Computed values

We ran r2SCAN+rVV10 on SrZnSb2 [Pnma] and found that its formation energy is -0.69 eV/atom. We ran r2SCAN+U on double perovskite Sr2CrSbO6 [C2/m] and found that its formation energy is -2.62 eV/atom. When KGdPt5Cd2 [R-3m] is calculated with DFT (r2SCAN), the formation energy is -0.65 eV/atom. We ran DFT (PBE) on Ti3V3Sb2 [R32] and found that its formation energy is -0.26 eV/atom. When NaAgHgO2 [I4mm] is calculated with DFT (r2SCAN), the formation energy is -0.67 eV/atom. We ran r2SCAN+rVV10 on K4Zn3Ga2Sb3 [P-6m2] and found that its formation energy is -0.39 eV/atom. When BaCoO2 [P3_121] is calculated with r2SCAN+U+rVV10, the formation energy is -2.08 eV/atom. When Ba5Mn6C2P6 [I4/mmm] is calculated with DFT (r2SCAN), the formation energy is -0.84 eV/atom. When Ga2HfO5 [Cmcm] is calculated with DFT (r2SCAN), the formation energy is -2.64 eV/atom. When CsHSO4 [P1] is calculated with DFT (r2SCAN), the formation energy is -1.66 eV/atom. Measurements on CsHSO4 (P21/c) find a formation enthalpy of -1158.1 kJ/mol (298 K). When CsNaPb3F8 [Pm-3m] is calculated with DFT (PBE), the formation energy is -2.39 eV/atom. We ran DFT (r2SCAN) on KN3 [C2/m] and found that its formation energy is -0.17 eV/atom. Experiment gives KN3 (I4/mcm) a formation enthalpy of -1.4 kJ/mol (298 K). We ran DFT (r2SCAN) on Y4Bi2O9 [C2/m] and found that its formation energy is -2.96 eV/atom. We ran DFT (r2SCAN) on crednerite CuMnO2 and found that its formation energy is -1.50 eV/atom. When CoPd2Pt2 [I4/mmm] is calculated with DFT (r2SCAN), the formation energy is -0.11 eV/atom. We ran DFT (r2SCAN) on MgCdSn [F-43m] and found that its formation energy is -0.05 eV/atom.